DFT (PBEsol) predicts that HfTi2Si3O12 in P1 has a formation energy per atom of -3.00 eV/atom.
DFT (PBE) gives In3GaTe4 in I422 a formation energy per atom of -0.25 eV/atom.
PET-OMat-S (machine-learned potential) predicts that a sheet of Pt6TeSe10S has a formation energy per atom of -0.39 eV/atom.
SevenNet-l3i5 (machine-learned potential) predicts that cubic double perovskite Ba2ScTaO6 has a formation energy per atom of -3.19 eV/atom.
r2SCAN+D3(BJ)-ATM gives GaI3O9 in P6_3 a formation energy per atom of -0.74 eV/atom.
PBE+D2 predicts that Al8C4S3O in R3m (remark: doubtful: it includes the strain energy of another functional's geometry) has a formation energy per atom of -0.67 eV/atom.
PW91 predicts that InGa2AlP4 in Pm (remark: doubtful: it includes the strain energy of another functional's geometry) has a formation energy per atom of -0.42 eV/atom.
PBE+D3(BJ) predicts that a freestanding sheet of Al6Te2SSe3 (remark: doubtful: it includes the strain energy of another functional's geometry) has a formation energy per atom of -0.51 eV/atom.
PET-OMat-S (machine-learned potential) predicts that vacancy-ordered double perovskite K2PtBr6 in Fm-3m has a formation energy per atom of -1.14 eV/atom. Experimentally, it has a formation enthalpy of -1021.3 kJ/mol (298 K).
MACE-MPA-0 (machine-learned potential) gives In5GaP2As4 in Pm a formation energy per atom of -0.25 eV/atom.
MACE-MPA-0 (machine-learned potential) gives CuCoAl2 in P4/mmm a formation energy per atom of -0.42 eV/atom.
MACE-MPA-0 (machine-learned potential) gives Ni2Si in Fm-3m a formation energy per atom of -0.40 eV/atom. In the lab, Ni2Si (anti-PbCl2 type, low-temperature form, Pnma) shows a formation enthalpy of -132 kJ/mol, or -0.455 eV/atom (298 K).